Simulation summary

vapor-phase SiH2 insertion into a bond of CuCl producing Cu(SiH2Cl)
functional: CCSD(T)//ωB97X-D3(BJ)
remark: the same calculation in ωB97M-V missed its lab check on transition metals' reaction enthalpies
enthalpy of reaction at 298 K: -246.3 kJ mol⁻¹

an isolated pair of neutral O and Cl atoms, lowest electronic state found, relative to the separate atoms
functional: scalar-relativistic r2SCAN
remark: not checked against measurements
potential energy of interaction with the atoms 0.35 Å apart: 907.5 eV
potential energy of interaction with the atoms 0.4 Å apart: 651.2 eV
potential energy of interaction with the atoms 0.45 Å apart: 484.7 eV
potential energy of interaction with the atoms 0.5 Å apart: 371.9 eV
potential energy of interaction with the atoms 0.6 Å apart: 224.6 eV
potential energy of interaction with the atoms 0.7 Å apart: 126.3 eV

In-Ga-Zn oxide (amorphous, 1:3:2 metal atomic ratio), O atom (neighbours Zn at 1.99 Å (which has 4 O), Zn at 2.03 Å (4 O), Zn at 2.05 Å (4 O), In at 2.11 Å (5 O)), defect-free, melt-quenched sample 5
functional: r2SCAN meta-GGA
remark: not checked against measurements; a learned potential made the glass
initial-state O 1s core-level binding energy shift relative to the O average in the defect-free film: -0.09 eV

the reaction HCOOH* → HCO* + OH* on Rh(211)
functional: optB88-vdW//rev-vdW-DF2
remark: the same calculation in rev-vdW-DF2 missed its lab check
activation barrier relative to the adsorbed reactant: 0.64 eV
E_a,app (from the gas-phase reactant): -0.39 eV

gas-phase ion-pair formation e⁻ + Si(CH2tBu)Cl3 → SiCl3⁻ + CH2tBu⁺ (rearranged) + e⁻
functional: B2GP-PLYP-D3(BJ)//ωB97X-D3(BJ)
remark: not checked against measurements
thermodynamic threshold (T = 0 K): 7.42 eV

dissociative electron attachment to gas-phase CrOBr3 yielding O⁻ and CrBr3
functional: CCSD(T)//ωB97X-D3(BJ)
remark: not checked against measurements; some of this molecule's thresholds have a large triples correction
thermodynamic threshold (T = 0 K): 3.14 eV

In-Ga-Zn oxide (amorphous, 3:1:2 metal atomic ratio), O atom (neighbours Zn at 1.91 Å (which has 4 O), Zn at 1.96 Å (4 O), In at 2.21 Å (6 O), In at 2.37 Å (6 O)), pristine structure from quench run 2, 1 eV line broadening, absolute energy scale set by the measured peak of ZnO
functional: r2SCAN with a full core hole
remark: such values missed their lab check; a learned potential made the glass
X-ray absorption onset E_onset at the O K edge (0.25 Mb criterion): 531.93 eV
spectral centroid E_c of the oxygen K-edge absorption in the range 528 to 548 eV: 538.27 eV
energy position of peak 1 of 3 in the O K-edge X-ray absorption near-edge structure: 533.8 eV
O K-edge photoabsorption peak location (no. 2 of 3): 537.1 eV
photon energy at the 3rd of 3 O K-edge absorption maxima: 544.8 eV

a-InGaZnO4 at a low density of 5.53 g/cm³, O atom (bonded to 2 Ga and 1 Zn at 1.85 to 2.13 Å), defect-free, melt-quenched sample 8
functional: r2SCAN meta-GGA
remark: such values missed their lab check; a learned potential made the glass
C_Q(¹⁷O): 4.11 MHz
quadrupolar asymmetry: 0.54